Computed values

Q: What does hybrid DFT (HSE06) give for a Si dangling bond with C, C, N back bonds plus an extra F, near the interface of nitrided SiO2 and 4H-SiC(11-20) (depth 0.7 Å in 4H-SiC, interface 2) (remark: one site in one model; the site was built around H, so may be tight; a lower structure may be missing; not checked against measurements)?
A: The binding energy (positive if bound) relative to interstitial F 6.8 Å into the 4H-SiC, Fermi level at the VBM of 4H-SiC is 5.18 eV, the binding energy (positive if bound) relative to interstitial F 6.8 Å into the 4H-SiC, Fermi level at mid-gap of 4H-SiC is 6.92 eV and the fluorine binding energy (> 0 if bound) relative to the interstitial 6.8 Å within 4H-SiC, E_F at the CBM of 4H-SiC is 4.99 eV.